Calculated properties

## Au2 Mg1 Sn2 Sr1 in P3̄m1
SevenNet-0 (machine-learned potential) results
B0: 51 GPa

## In1 K1 Se2 in P3̄m1
PET-OMAD-S (machine-learned potential) results
B0: 38 GPa